First-principles data

* Cu3Si (Pm-3m), (111) surface, 8.3 Å film: GGA-PBEsol specific surface energy 1.31 J m⁻²
* chromium gallium carbide (R-3m, No. 166), neutral antisite gallium on the chromium sublattice, 28-atom cell, from the pure elements: MACE-MPA-0 (machine-learned potential) formation energy 2.16 eV
* ThCaBr6 (Pmma, No. 51): r²SCAN+D3(BJ) bulk modulus K 25 GPa
* Ti3Al (P63/mmc), As substituting for Ti, 1 in 18: GGA-PBEsol theoretical highest occupied to lowest unoccupied eigenvalue gap 0.000 eV
* NpAsS (P4/nmm), (100) surface, 9.5 Å film: LDA specific surface energy 1.45 J m⁻²
* Al4GaSc3N8 (Cm, No. 8), neutral nitrogen monovacancy (site 2 of 8), 32-atom cell: r²SCAN+rVV10 theoretical highest occupied to lowest unoccupied eigenvalue gap 0.000 eV
* AgUCsSe3 (Cmcm, No. 63), (110) facet, 12.1 Å film: LDA D(E) averaged from about 0.2 eV below to about 0.2 eV above EF 1.516 states/eV per atom, degree of spin polarisation around EF 100 %, maximum local spin moment 1.952 μB
* Pt4Ti2HfSb4 (I-42m, No. 121), niobium at the titanium position, 1 in 8: HSE06 (remark: doubtful) theoretical largest Eg near the Fermi energy 0.773 eV, total spin moment per cell 1 μB
* zirconium tungstate, nitrogen at the oxygen position (1-fold site) in a sheet, 1 in 24: HSE06 theoretical largest Eg near the Fermi energy 2.111 eV, theoretical highest occupied to lowest unoccupied eigenvalue gap 2.111 eV, total spin moment per cell 1 μB, maximum local spin moment 0.604 μB
* Ga2RuHf6 (P-62m, No. 189): HSE06 D(E) averaged from about 0.4 eV below to about 0.4 eV above EF 0.728 states/eV per atom
* Sc3AsTe (P21/m, No. 11): GGA-PBEsol V/N 21.8 Å^3/atom
* PdV (P4/mmm, No. 123), (110) facet, 7.5 Å film: PBEsol+SOC magnetic moment 0.33 μ_B/atom
* NbTaSc2O8 (Immm, No. 71): GGA-PBEsol mean clamped-ion dielectric constant 5.590, orientationally averaged refractive index in the long-wavelength limit 2.364
* PtCo5Fe3 (Imm2, No. 44): HSE06 theoretical band gap 0.00 eV
* RuNbZrC (P-6m2, No. 187), tantalum at the niobium position, 1 in 8: PET-OMAD-S (machine-learned potential) substitution energy E_sub -0.19 eV
* Au2Nb (P6/mmm, No. 191), antimony at the niobium position, 25% Sb: OFR2 D(E) averaged from about 0.4 eV below to about 0.4 eV above EF 0.512 states/eV per atom
* ordered AlP0.5As0.5 (Pmn21, No. 31), (100) facet, 3.9 Å film: LDA (remark: doubtful: it includes the strain energy of another functional's geometry) specific surface energy 0.79 J m⁻²
* TlGeF2Br (P21/m, No. 11): rVV10 length of lattice vector a 5.785 angstrom, unit-cell edge length b 6.045 angstrom, c 7.389 angstrom, theoretical density 5.486 g/cc, nearest-neighbor distance averaged over all atoms 2.260 angstrom, conventional unit-cell parameter β 112.3 degrees
* Nb2Se3 (P3m1, No. 156), ultrathin sheet, 3 layers: r²SCAN+D3(BJ) cleavage energy Ecl 0.51 J m⁻²
* double perovskite PtZnLa2O6, (010) facet, 8.6 Å film: HISS theoretical minimum direct band gap 2.490 eV
* Mo2W3Ta2, film with its surfaces parallel to the (10-11) planes, about 11 Å thick (on the ordered crystal's own axes): LDA work function Φ 3.67 eV
* Ni7Sc3P4 (C2/m, No. 12), neutral nickel monovacancy (site 4 of 4), 28-atom cell: r²SCAN average outward movement of the atoms coordinating the defect site -0.016 angstrom, maximum atomic displacement in the host lattice 0.098 angstrom
* NiPt2Hf (P4/mmm, No. 123), scandium at the hafnium position, 1 in 8: r²SCAN length of lattice vector a 3.933 angstrom, c 3.874 angstrom, average distance from the dopant site to its 12 nearest neighbors 2.773 angstrom, lattice volume change on a per-atom basis -0.338 %
* Ga2Ti3O (P4132, No. 213), mercury at the gallium position, 1 in 8: GGA-PBEsol D(E) averaged from about 0.4 eV below to about 0.4 eV above EF 0.553 states/eV per atom